Computed values

1. Rh2PdSi2 (space group P4/mbm), (101) surface, 10.3 Å film: HISS E_vac − EF 4.80 eV
2. La4YIn5 (space group P4/mmm), (110) surface, 10.8 Å film: GGA-PBEsol E_vac − EF 3.00 eV
3. trigonal ordered Hf0.5Ti0.5As0.5P0.5(11-20) surface (space group P-3m1, #164), 7.2 Å film: rev-vdW-DF2 E_vac − EF 4.32 eV
4. trigonal FeCo3Ni8(10-10) surface (space group P-31m, #162), 3.7 Å film: GGA-PBEsol E_vac − EF 4.63 eV
5. W2N3, O substituting for N (3-fold site) in a sheet, 1 in 21: GGA-PBEsol E_vac − EF 7.05 eV
6. MgFe6Ge4, (0001)-oriented film, about 13 Å thick (on the ordered crystal's own axes), with Si for the outermost Ge: HSE (remark: doubtful) E_vac − EF 4.99 eV
7. Y3IrAu2In3 (space group P-62m), (10-10) surface, 13.2 Å film: vdW-DF-C09 E_vac − EF 3.09 eV
8. YNiCuSi2 (space group I-4m2), (100) surface, 7.9 Å film: r²SCAN E_vac − EF 4.18 eV
9. FeGe2 (space group I4/mcm), (100) surface, 8.7 Å film: HSE E_vac − EF 4.84 eV
10. monoclinic MnGeSe4 (space group P2/m, #10), two-dimensional structure, 2 layers: TASK E_vac − EF 5.62 eV
11. rhombohedral SrAu4CuGa2(10-10) surface (space group R-3m, #166), 3.8 Å film: GGA-PBEsol (remark: doubtful) E_vac − EF 4.26 eV
12. orthorhombic SrMg2Au(110) surface (space group Cmcm, #63), 4.1 Å film: r²SCAN (remark: doubtful) E_vac − EF 3.10 eV
13. orthorhombic CuZn3Ga(010) surface (space group Cmcm, #63), 5.7 Å film: GGA-PBEsol E_vac − EF 4.15 eV
14. tetragonal Mg5Ag4Cu(101) surface (space group P4/mmm, #123), 12.6 Å film: SG4 E_vac − EF 3.68 eV
15. monoclinic NiV2S4(001) surface (space group C2/m, #12), 10.4 Å film: r²SCAN E_vac − EF 5.35 eV
16. orthorhombic Fe3Al2(100) surface (space group Fdd2, #43), 8.6 Å film: GGA-PBEsol (remark: doubtful: the cells may differ in a second way, such as a distortion that only some of them made, so their differences needn't come from the stated change) E_vac − EF 4.71 eV
17. orthorhombic Ba6PdAg5(010) surface (space group Cmmm, #65), 16.7 Å film: HSE E_vac − EF 2.28 eV
18. hexagonal Nb2CSi(11-20) surface (space group P63/mmc, #194), 6.4 Å film: rev-vdW-DF2 E_vac − EF 4.22 eV
19. CaIr2In7 (space group I4/mmm), (100) surface, 6.8 Å film: GGA-PBEsol E_vac − EF 4.10 eV
20. LaSc5Zn4, (101)-oriented film, about 10 Å thick (on the ordered crystal's own axes), with Hf for the outermost Sc: GGA-PBEsol E_vac − EF 3.74 eV
21. BaZnGe, (11-20)-oriented film, about 9 Å thick, with La for the outermost Ba: GGA-PBEsol E_vac − EF 3.47 eV
22. tetragonal Nb4W5(100) surface (space group I4/mmm, #139), 19.2 Å film: GGA-PBEsol E_vac − EF 4.09 eV
23. monoclinic Y6C2PS3(010) surface (space group C2/m, #12), 5.6 Å film: vdW-DF2 E_vac − EF 2.56 eV
24. tetragonal IrIn5(100) surface (space group I4/mcm, #140), 10.6 Å film: GGA-PBEsol E_vac − EF 4.07 eV
25. monoclinic Au2Pd3Sn2(001) surface (space group C2/m, #12), 13.0 Å film: WC E_vac − EF 4.66 eV
26. tetragonal ordered Mg0.2Zn0.8Pt(101) surface (space group P4/mmm, #123), 8.5 Å film: r²SCAN E_vac − EF 4.27 eV
27. monoclinic MnCu2Zn6(010) surface (space group C2/m, #12), 7.6 Å film: GGA-PBEsol (remark: not the ground state) E_vac − EF 4.43 eV
28. FeAl (space group Imma), (001) surface, 12.3 Å film: r²SCAN E_vac − EF 4.44 eV
29. β-Nb2C (space group P-31m), (11-20) surface, 10.8 Å film: r²SCAN E_vac − EF 3.25 eV
30. V5W2Cr (space group I4/mmm), (100) surface, 8.5 Å film: HSE E_vac − EF 4.93 eV
31. cubic Ti2NbIn(110) surface (space group Fm-3m, #225), 11.6 Å film: MS-PBEl E_vac − EF 4.31 eV
32. monoclinic Ni3AgSn2Sb(010) surface (space group Cm, #8), 6.2 Å film: GGA-PBEsol E_vac − EF 4.46 eV